* Sn3Cu6AgNi2 (space group Imm2, no. 44), P = 10 GPa: r²SCAN a 3.812 Å, cell length b 3.815 Å, c lattice constant 21.96 Å, density 10.01 g/cm^3, mean nearest-neighbor separation 2.613 Å, minimum first-shell coordination distance d_min of Ag 2.697 Å
* Ge2H4O2SSe (space group Pc): HSE06+D3 a 5.581 Å, cell length b 6.393 Å, c lattice constant 8.854 Å, density 3.243 g/cm^3, mean nearest-neighbor separation 1.609 Å, lattice parameter β (conventional cell) 108.6 degrees
* Ni6FeGe (space group P4/mmm, no. 123), -0.8% uniaxial strain parallel to [001]: GGA-PBEsol a 3.524 Å, c lattice constant 6.943 Å, density 9.255 g/cm^3, mean nearest-neighbor separation 2.463 Å, minimum first-shell coordination distance d_min of Ge 2.492 Å, longest Ge bond length in the first coordination shell 2.494 Å
* Fe4Co2PtNi3 (space group Amm2), at 9 GPa: r²SCAN a 3.492 Å, cell length b 3.606 Å, c lattice constant 17.78 Å, density 10.57 g/cm^3, mean nearest-neighbor separation 2.466 Å, minimum first-shell coordination distance d_min of Ni 2.433 Å
* Li4HF3 (space group Pm-3m), +1.5% uniaxial strain along [111]: HSE a 4.028 Å, density 2.180 g/cm^3, mean nearest-neighbor separation 2.014 Å, minimum first-shell coordination distance d_min of Li 2.014 Å, longest Li bond length in the first coordination shell 2.014 Å, mean lateral strain ε_lat -0.172 %
* magnesium metasilicate post-perovskite (space group Cmcm, no. 63): HSE a 2.679 Å, cell length b 9.081 Å, c lattice constant 6.642 Å, density 4.127 g/cm^3, mean nearest-neighbor separation 1.840 Å, minimum first-shell coordination distance d_min of O 1.787 Å [expt.: MgSiO3 (enstatite, Pbca): density = 3.19 g/cm³ (initial density before shock)]
* AlPd7 (space group I4/mmm, no. 139), +1.6% equibiaxial strain in (001): r²SCAN a 3.950 Å, c lattice constant 15.22 Å, density 10.80 g/cm^3, mean nearest-neighbor separation 2.715 Å, minimum first-shell coordination distance d_min of Pd 2.695 Å, longest Pd bond length in the first coordination shell 2.803 Å
* AgGe2Te3 (space group C2/c), -2% biaxial strain in the (010) plane: r²SCAN a 7.090 Å, cell length b 12.75 Å, c lattice constant 7.076 Å, density 7.015 g/cm^3, mean nearest-neighbor separation 2.878 Å, minimum first-shell coordination distance d_min of Ge 2.860 Å
* WNb6TaC4 (space group P3m1, no. 156), +0.5% equibiaxial strain in (0001): r²SCAN a 3.137 Å, c lattice constant 19.64 Å, density 9.623 g/cm^3, mean nearest-neighbor separation 2.186 Å, minimum first-shell coordination distance d_min of W 2.139 Å, longest W bond length in the first coordination shell 2.139 Å
* GaPt6Ge (space group I-42m, no. 121): r²SCAN a 5.515 Å, c lattice constant 7.952 Å, density 18.03 g/cm^3, mean nearest-neighbor separation 2.564 Å, minimum first-shell coordination distance d_min of Ge 2.491 Å, longest Ge bond length in the first coordination shell 3.104 Å
* Ba8Cu3Au3Zn2 (space group P1): r²SCAN a 6.588 Å, cell length b 6.588 Å, c lattice constant 13.38 Å, density 6.125 g/cm^3, mean nearest-neighbor separation 2.964 Å
* Ga4Ba3Ge2 (space group C2/m, no. 12), -0.75% equibiaxial strain in (001): r²SCAN a 12.62 Å, cell length b 4.339 Å, c lattice constant 9.139 Å, density 5.552 g/cm^3, mean nearest-neighbor separation 2.831 Å, minimum first-shell coordination distance d_min of Ba 3.508 Å
* BiCo2MgO6 (space group R3, no. 146): r²SCAN a 5.180 Å, c lattice constant 13.00 Å, density 7.374 g/cm^3, mean nearest-neighbor separation 1.952 Å, minimum first-shell coordination distance d_min of Bi 2.201 Å, longest Bi bond length in the first coordination shell 2.323 Å
* Zn3Sb2 (space group P-3m1): GGA-PBEsol a 4.162 Å, c lattice constant 7.160 Å, density 6.796 g/cm^3, mean nearest-neighbor separation 2.742 Å [expt.: Zn3Sb2 (phase not stated): density = 6.327 g/cm³]
* ZrLa2MgO6 (space group R-3, no. 148), +1.5% equibiaxial strain in (0001): HSE a 5.825 Å, c lattice constant 13.65 Å, density 6.078 g/cm^3, mean nearest-neighbor separation 2.150 Å, minimum first-shell coordination distance d_min of O 2.091 Å, longest O bond length in the first coordination shell 2.109 Å
* calcium acetylide (space group P-1, no. 2): GGA-PBEsol a 3.823 Å, cell length b 3.829 Å, c lattice constant 3.964 Å, density 2.304 g/cm^3, mean nearest-neighbor separation 1.689 Å, minimum first-shell coordination distance d_min of C 1.260 Å [expt.: CaC2 (I4/mmm): density = 2.222 g/cm³]